{"compound": "TaRuSb", "space_group": "F-43m", "method": "r²SCAN + spin-orbit coupling", "remark": "The undoped crystal's own electrons and holes change the coefficient by 10 μV/K or more up to 10¹⁹ per cm³ at 900 K, and the second set's often at heavier doping and lower temperature too. Those values hang on the gap, and on giving electrons and holes the same relaxation time. HSE06 gives these bands a gap of 1.27 eV", "Seebeck coefficient at zero doping and 600 K with 1/τ(E) ∝ DOS(E) [μV K⁻¹]": -632, "Seebeck coefficient at zero doping and 900 K with 1/τ(E) ∝ DOS(E) [μV K⁻¹]": -441}
{"compound": "BaLa2S4", "space_group": "I-42d", "method": "r²SCAN+rVV10", "Ba c-axis RMS displacement at 298 K [Å]": 0.087, "rms displacement of Ba perpendicular to c at 298 K [Å]": 0.087, "La c-axis RMS displacement at 298 K [Å]": 0.082, "rms displacement of La perpendicular to c at 298 K [Å]": 0.090, "S c-axis RMS displacement at 298 K [Å]": 0.091, "rms displacement of S perpendicular to c at 298 K [Å]": 0.095}